Computed values

When the wet-etch step in which aqueous OH⁻ breaks the Si-Ge bond of Si(OSiH<sub>3</sub>)(GeH<sub>3</sub>)<sub>2</sub>-GeH<sub>3</sub> (cluster model for SiGe with native oxide on top) (explicit solvation by 3 further H2O, 1 mol dm⁻³ etchant, by an associative mechanism) is calculated with PBE0-D3(BJ)/SMD//B3LYP-D4 (remark: this method missed its lab check; in ωB97M-V/SMD it lies below a neighboring minimum, so is no barrier from that side), the relative Gibbs energy of TS1 (Si-O bond forming and H transfer, 25 °C, separated reactants taken as zero) is 38.6 kJ/mol.
When the Si(SiH<sub>3</sub>)F<sub>2</sub>-SiH<sub>3</sub> + HO<sub>2</sub>⁻ reaction in water (Si–Si bond oxidation, silicon cluster model) (3 additional explicit water molecules, 1 M etchant, stepwise oxidation) is calculated with LC-ωPBE-D3(BJ)/SMD//B3LYP-D4 (remark: this method missed its lab check; no saddle was found, so a constrained structure stands in for it), the free energy of the Si–O bond-forming transition state TS1 relative to the isolated reactants at 25 °C is 22.8 kJ/mol.
We ran ωB97M-V/SMD//B3LYP-D4 on the aqueous cleavage of the Si-Si bond of SiH(NH2)2-SiH3 (a cluster model of silicon-rich nitride) by HF2⁻ (explicit solvation by 3 further H2O, 1 mol dm⁻³ etchant, by an associative mechanism) (remark: this method missed its lab check; in ωB97M-V/SMD it lies below a neighboring minimum, so is no barrier from that side) and found that its free energy of the Si–F bond-forming transition state TS1 relative to the isolated reactants at 25 °C is 31.5 kJ/mol.
When aqueous germanium–hydrogen bond oxidation in the GeH(SiH<sub>3</sub>)F–H cluster model of SiGe with HO<sub>2</sub>⁻ as the oxidizing agent (3 additional explicit water molecules, 1 M etchant, stepwise oxidation) is calculated with r²SCAN-D4/SMD//B3LYP-D4 (remark: this method missed its lab check; no saddle was found, so a constrained structure stands in for it), the free energy of the Ge–O bond-forming transition state TS1 relative to the isolated reactants at 25 °C is 18.8 kJ/mol.
When the aqueous SiF<sub>3</sub>-OSiH<sub>3</sub> + F⁻ reaction (Si–O cleavage, SiO<sub>2</sub> cluster model) (explicit solvation by 3 further H2O, 1 mol dm⁻³ etchant, by an associative mechanism) is calculated with ωB97M-V/SMD//B3LYP-D4 (remark: this method missed its lab check; no saddle was found, so a constrained structure stands in for it; in ωB97M-V/SMD it lies below a neighboring minimum, so is no barrier from that side), the free energy of the Si–F bond-forming transition state TS1 relative to the isolated reactants at 25 °C is 27.0 kJ/mol.
When the cleavage of the Zr–O bond by H<sub>2</sub>O<sub>2</sub> (O–O bond retained) in water for the Zr(OH)<sub>2</sub>F-OZr(OH)<sub>3</sub> cluster model of ZrO<sub>2</sub> (with 3 extra explicit water molecules and 1 M etchant, route where the new group first attaches to the metal) is calculated with ωB97M-V/SMD//B3LYP-D4 (remark: this method missed its lab check; no saddle was found, so a constrained structure stands in for it; includes the metal's uptake of water; the metal may hold too few waters; forms with a further bridge, which can be much lower, were left out), the free energy of the Zr–O bond-forming transition state TS1 relative to the isolated reactants at 25 °C is -31.1 kJ/mol.
We ran PBE0-D3(BJ)/SMD//B3LYP-D4 on the aqueous oxidation of the Ge-Si bond of Ge(SiH3)(OH)2-SiH3 (a cluster model of SiGe) by H2O2 (4 further explicit waters, etchant at 1 mol/L, multistep oxidation) (remark: this method missed its lab check; in ωB97M-V/SMD it lies below a neighboring minimum, so is no barrier from that side) and found that its free energy of activation from the separated reactants to the first transition state at 25 °C (Si–O bond formation with 2 hydrogen transfers) is 63.7 kJ/mol.
When Si–O bond breaking in Si(OH)<sub>3</sub>-OAl(OH)<sub>2</sub>(H<sub>2</sub>O) (a cluster representing aluminum silicate) via H<sub>3</sub>O⁺-assisted hydrolysis in water (explicit solvation by 3 further H2O, 1 mol dm⁻³ etchant, by an associative mechanism) is calculated with PBE0-D3(BJ)/SMD//B3LYP-D4 (remark: this method missed its lab check; in ωB97M-V/SMD it lies below a neighboring minimum, so is no barrier from that side; includes the metal's uptake of water; the metal may hold too few waters; forms with a further bridge, which can be much lower, were left out), the free energy of activation from the separated reactants to the first transition state at 25 °C (Si–O bond formation with 2 hydrogen transfers) is 41.5 kJ/mol.
When the aqueous oxidation of the Ge-Ge bond of GeHF2-GeH3 (a cluster model of germanium) by HO2⁻ (3 further explicit waters, etchant at 1 mol/L, multistep oxidation) is calculated with PBE0-D3(BJ)/SMD//B3LYP-D4 (remark: this method missed its lab check; no saddle was found, so a constrained structure stands in for it; in ωB97M-V/SMD it lies below a neighboring minimum, so is no barrier from that side), the free energy of the Ge–O bond-forming transition state TS1 relative to the isolated reactants at 25 °C is 21.0 kJ/mol.
We ran ωB97M-V/SMD//B3LYP-D4 on the Si-N cleavage reaction in the SiN_x wet etch by aqueous NH<sub>3</sub> (model cluster SiF<sub>3</sub>-NHSiH<sub>3</sub>) (explicit solvation by 3 further H2O, 1 mol dm⁻³ etchant, by an associative mechanism) (remark: this method missed its lab check; no saddle was found, so a constrained structure stands in for it; in ωB97M-V/SMD it lies below a neighboring minimum, so is no barrier from that side) and found that its relative Gibbs energy of TS1 (Si-O bond forming and H transfer, 25 °C, separated reactants taken as zero) is 28.2 kJ/mol.
When the aqueous oxidation of the In-Sb bond of InCl2(H2O)-SbH2 (a cluster model of InSb) by H2O2 (3 further explicit waters, etchant at 1 mol/L, multistep oxidation) is calculated with ωB97M-V/C-PCM//B3LYP-D4 (remark: this method missed its lab check; probably too high, as this functional overestimates saddles with a long O-O bond; includes the metal's uptake of water; the metal may hold too few waters), the Gibbs energy of the first transition state relative to the separated reactants (Sb-O forms, O-O breaks and 3 H transfers, 25 °C) is 118.5 kJ/mol.
When the aqueous oxidation of the Si-H bond of Si(OSiH3)(SiH3)(OH)-H (a cluster model of silicon with oxygen) by H2O2 (3 additional explicit water molecules, 1 M etchant, stepwise oxidation) is calculated with DLPNO-CCSD(T)/CBS//B3LYP-D4 plus ωB97M-V/SMD solvation (remark: this method missed its lab check; in ωB97M-V/SMD it lies below a neighboring minimum, so is no barrier from that side), the relative Gibbs energy of TS1 (Si-O bond forming and H transfer, 25 °C, separated reactants taken as zero) is 68.8 kJ/mol.
We ran ωB97M-V/SMD//B3LYP-D4 on the wet-etch step in which aqueous OH⁻ with N(CH<sub>3</sub>)<sub>4</sub>⁺ cleaves the Ge-Ge bond of GeH<sub>2</sub>(GeH<sub>3</sub>)-GeH<sub>3</sub> (cluster model of Ge) (direct mechanism with no adduct intermediate, 3 additional explicit waters, preformed etchant complex at 1 mol/L) (remark: this method missed its lab check; no saddle was found, so a constrained structure stands in for it) and found that its ΔG‡ relative to separated reactants at 25 °C (TS1: Ge–O forming, Ge–Ge breaking, H transfer) is 81.0 kJ/mol.
When aqueous-phase oxidation of SiH<sub>2</sub>F-H at the Si-H bond by the HO<sub>2</sub>⁻ anion (3 additional explicit water molecules, 1 M etchant, stepwise oxidation) is calculated with DLPNO-CCSD(T)/CBS//B3LYP-D4 plus ωB97M-V/SMD solvation (remark: this method missed its lab check; in ωB97M-V/SMD it lies below a neighboring minimum, so is no barrier from that side), the free energy of the Si–O bond-forming transition state TS1 relative to the isolated reactants at 25 °C is 20.9 kJ/mol.
We ran PBE0-D3(BJ)/SMD//B3LYP-D4 on the reaction in which HOCl oxidizes the Si-Si bond of the silicon model cluster Si(SiH<sub>3</sub>)F<sub>2</sub>-SiH<sub>3</sub> in water (3 additional explicit water molecules, 1 M etchant, stepwise oxidation) (remark: this method missed its lab check; in ωB97M-V/SMD it lies below a neighboring minimum, so is no barrier from that side) and found that its relative Gibbs energy of TS1 (Si-O bond forming and H transfer, 25 °C, separated reactants taken as zero) is 29.4 kJ/mol.
We ran ωB97M-V/C-PCM//B3LYP-D4 on the Ge–H bond-breaking reaction between the OH⁻ anion and the Ge model cluster GeH(GeH<sub>3</sub>)<sub>2</sub>-H with water as solvent (no further explicit waters, etchant at 1 mol/L, direct path with no adduct) (remark: this method missed its lab check; no saddle was found, so a constrained structure stands in for it; with so few waters the separated reactants lie too high, so the etchant seems too reactive) and found that its ΔG‡ of the first step (concerted Ge–O formation and Ge–H cleavage) measured from the separated reactants at 25 °C is 46.6 kJ/mol.
When the cleavage of the Si–O bond by H<sub>2</sub>O<sub>2</sub> (O–O bond retained) in water for the Si(OH)<sub>2</sub>F-OSiH<sub>3</sub> cluster model of SiO<sub>2</sub> (explicit solvation by 3 further H2O, 1 mol dm⁻³ etchant, by an associative mechanism) is calculated with LC-ωPBE-D3(BJ)/SMD//B3LYP-D4 (remark: this method missed its lab check; in ωB97M-V/SMD it lies below a neighboring minimum, so is no barrier from that side), the relative Gibbs energy of TS1 (Si-O bond forming and H transfer, 25 °C, separated reactants taken as zero) is 47.8 kJ/mol.
When the aqueous cleavage of the Si-H bond of Si(OSiH3)3-H (a cluster model of silicon's native oxide) by water (helped by H3PO4) (3 further explicit waters, etchant at 1 mol/L, associative path) is calculated with r²SCAN-D4/SMD//B3LYP-D4 (remark: this method missed its lab check; in ωB97M-V/SMD it lies below a neighboring minimum, so is no barrier from that side), the free energy of the Si–O bond-forming transition state TS1 relative to the isolated reactants at 25 °C is 70.1 kJ/mol.
We ran ωB97M-V/SMD//B3LYP-D4 on the aqueous-phase reaction of HF<sub>2</sub>⁻ with GeH(GeH<sub>3</sub>)F-GeH<sub>3</sub> (Ge cluster model) that breaks the Ge-Ge bond (explicit solvation by 3 further H2O, 1 mol dm⁻³ etchant, by an associative mechanism) (remark: this method missed its lab check; no saddle was found, so a constrained structure stands in for it) and found that its free energy of the Ge–F bond-forming transition state TS1 relative to the isolated reactants at 25 °C is 44.9 kJ/mol and its ΔG<sub>TS2</sub> (Ge-Ge breaking, T = 25 °C, relative to the free reactants) is 132.0 kJ/mol.
When the cleavage of the Si–O bond by H<sub>2</sub>O<sub>2</sub> (O–O bond retained) in water for the Si(OSiH<sub>3</sub>)<sub>2</sub>F-OSiH<sub>3</sub> cluster model of SiO<sub>2</sub> (explicit solvation by 3 further H2O, 1 mol dm⁻³ etchant, by an associative mechanism) is calculated with PBE0-D3(BJ)/SMD//B3LYP-D4 (remark: this method missed its lab check; in ωB97M-V/SMD it lies below a neighboring minimum, so is no barrier from that side), the relative Gibbs energy of TS1 (Si-O bond forming and H transfer, 25 °C, separated reactants taken as zero) is 55.5 kJ/mol.
When the splitting of the Ge-Ge bond by HF under aqueous conditions in the Ge(OH)<sub>3</sub>-GeH<sub>3</sub> cluster representing germanium (explicit solvation by 3 further H2O, 1 mol dm⁻³ etchant, by an associative mechanism) is calculated with ωB97M-V/SMD//B3LYP-D4 (remark: this method missed its lab check; in ωB97M-V/SMD it lies below a neighboring minimum, so is no barrier from that side), the relative Gibbs energy of TS1 (Ge-F bond forming and H transfer, 25 °C, separated reactants taken as zero) is 43.7 kJ/mol, the ΔG<sub>TS2</sub> (Ge-Ge breaking, T = 25 °C, relative to the free reactants) is 155.7 kJ/mol and the G(TS3, H transfer) − G(isolated reactants) at 25 °C is 143.5 kJ/mol.
We ran r²SCAN-D4/SMD//B3LYP-D4 on the aqueous-phase reaction of HF<sub>2</sub>⁻ with GeH<sub>2</sub>F-GeH<sub>3</sub> (Ge cluster model) that breaks the Ge-Ge bond (explicit solvation by 3 further H2O, 1 mol dm⁻³ etchant, by an associative mechanism) (remark: this method missed its lab check; no saddle was found, so a constrained structure stands in for it) and found that its free energy of the Ge–F bond-forming transition state TS1 relative to the isolated reactants at 25 °C is 33.3 kJ/mol.
When water-induced Si–H bond rupture in Si(GeH<sub>3</sub>)<sub>2</sub>F–H, a cluster model for SiGe, in aqueous solution (associative reaction in pure water with 3 more waters included explicitly) is calculated with ωB97M-V/C-PCM//B3LYP-D4 (remark: this method missed its lab check; in ωB97M-V/SMD it lies below a neighboring minimum, so is no barrier from that side), the free energy of activation from the separated reactants to the first transition state at 25 °C (Si–O bond formation with 2 hydrogen transfers) is 69.3 kJ/mol.
We ran ωB97M-V/C-PCM//B3LYP-D4 on the aqueous oxidation of the Si-Si bond of SiH(OSiH3)2-SiH3 (a cluster model of silicon's native oxide) by HO2⁻ (3 further explicit waters, etchant at 1 mol/L, multistep oxidation) (remark: this method missed its lab check; no saddle was found, so a constrained structure stands in for it; in ωB97M-V/SMD it lies below a neighboring minimum, so is no barrier from that side) and found that its free energy of the Si–O bond-forming transition state TS1 relative to the isolated reactants at 25 °C is 20.4 kJ/mol.
We ran ωB97M-V/C-PCM//B3LYP-D4 on the aqueous cleavage of the Ge-Ge bond of Ge(GeH3)(OH)2-GeH3 (a cluster model of germanium) by two HF (3 additional explicit water molecules, 1 M preassociated etchant, associative pathway) (remark: this method missed its lab check; in ωB97M-V/SMD it lies below a neighboring minimum, so is no barrier from that side) and found that its free energy of activation from the separated reactants to the first transition state at 25 °C (Ge–F bond formation with 2 hydrogen transfers) is 45.5 kJ/mol.
When the reaction of the OH⁻ anion with Ge(SiH<sub>3</sub>)F<sub>2</sub>–SiH<sub>3</sub> (model compound for SiGe) that cleaves the Ge–Si linkage in water (explicit solvation by 3 further H2O, 1 mol dm⁻³ etchant, by an associative mechanism) is calculated with ωB97M-V/C-PCM//B3LYP-D4 (remark: this method missed its lab check; no saddle was found, so a constrained structure stands in for it), the free energy of the Ge–O bond-forming transition state TS1 relative to the isolated reactants at 25 °C is 26.0 kJ/mol.
When the aqueous cleavage of the In-As bond of In(OH)2(H2O)-AsH2 (a cluster model of InAs) by HF (3 further explicit waters, etchant at 1 mol/L, a path on which the metal first binds the new group) is calculated with PBE0-D3(BJ)/SMD//B3LYP-D4 (remark: this method missed its lab check; no saddle was found, so a constrained structure stands in for it; includes the metal's uptake of water; the metal may hold too few waters), the free energy of the In–F bond-forming transition state TS1 relative to the isolated reactants at 25 °C is 10.8 kJ/mol.
We ran DLPNO-CCSD(T)/CBS//B3LYP-D4 plus ωB97M-V/SMD solvation on Si-F bond cleavage in Si(SiH<sub>3</sub>)<sub>3</sub>-F (cluster model of halogen-etched Si) by aqueous OH⁻ (explicit solvation by 2 further H2O, 1 mol dm⁻³ etchant, by an associative mechanism) (remark: this method missed its lab check; no saddle was found, so a constrained structure stands in for it; in ωB97M-V/SMD it lies below a neighboring minimum, so is no barrier from that side) and found that its relative Gibbs energy of TS1 (Si-O bond forming and H transfer, 25 °C, separated reactants taken as zero) is 36.7 kJ/mol.
We ran PBE0-D3(BJ)/SMD//B3LYP-D4 on the aqueous oxidation of the Si-H bond of Si(NH2)3-H (a cluster model of hydrogen-rich nitride or polysilazane) by H2O2 (3 further explicit waters, etchant at 1 mol/L, multistep oxidation) (remark: this method missed its lab check; the vibrations don't confirm a saddle) and found that its free energy of the Si–O bond-forming transition state TS1 relative to the isolated reactants at 25 °C is 50.6 kJ/mol.
When HF<sub>2</sub>⁻-induced Si–O scission of Si(OSiH<sub>3</sub>)<sub>2</sub>(NH<sub>2</sub>)-OSiH<sub>3</sub> (SiON cluster model) in water (explicit solvation by 3 further H2O, 1 mol dm⁻³ etchant, by an associative mechanism) is calculated with r²SCAN-D4/SMD//B3LYP-D4 (remark: this method missed its lab check; in ωB97M-V/SMD it lies below a neighboring minimum, so is no barrier from that side), the free energy of the Si–F bond-forming transition state TS1 relative to the isolated reactants at 25 °C is 33.2 kJ/mol.
When the Ge-Ge bond-breaking step in germanium etching by aqueous F⁻ (cluster model GeH<sub>2</sub>(GeH<sub>3</sub>)-GeH<sub>3</sub>) (3 additional explicit water molecules, 1 M etchant, direct pathway without adduct formation) is calculated with ωB97M-V/SMD//B3LYP-D4 (remark: this method missed its lab check; no saddle was found, so a constrained structure stands in for it), the Gibbs energy at 25 °C of transition state 1 (Ge–F formation with Ge–Ge scission) with respect to the infinitely separated reactants is 140.3 kJ/mol.
We ran r²SCAN-D4/SMD//B3LYP-D4 on the aqueous cleavage of the Si-O bond of Si(CH3)-O at a corner of the cage Si4O6, whose other corners bear H (a cluster model of a low-k organosilicate) by H3PO4 (explicit solvation by 3 further H2O, 1 mol dm⁻³ etchant, by an associative mechanism) (remark: this method missed its lab check; in ωB97M-V/SMD it lies below a neighboring minimum, so is no barrier from that side) and found that its relative Gibbs energy of TS1 (Si-O bond forming and H transfer, 25 °C, separated reactants taken as zero) is 54.1 kJ/mol.